DFT results

When the reaction O-SnI3* + H2O → O-SnI2(OH)* + HI (co-reactant's ligand exchange; following O-H* + SnI4 → O-SnI3* + HI; the grafted Sn is bonded to one O of the surface) on (101) surface of α-cristobalite SiO2 with 4.9 Q³ silanols per nm² (lateral cell size 1.63 nm²) is calculated with r²SCAN+rVV10 (remark: the saddle may be that of another motion), the zero-point correction to the barrier height measured from the adsorbed reactants is -0.08 eV and the ΔZPE (separated reactants → transition state) is 0.05 eV.